a C vacancy near the interface of nitrided SiO2 on the polar faces of 4H-SiC (3.2 Å into the 4H-SiC from interface 2, the C face, (000-1), of 4H-SiC against nitrided SiO2, at a site bonded to 4 Si) was studied in HISS (remark: one site in one model; includes a wider rearrangement of the stack; the carrier is trapped on other atoms nearby; involves a charge that breaks a bond of the interface's own; not converged with the cell's size; the same calculation in HSE06 missed its lab check), where its +2/+1 trap level above the valence band edge of 4H-SiC equals 1.34 eV.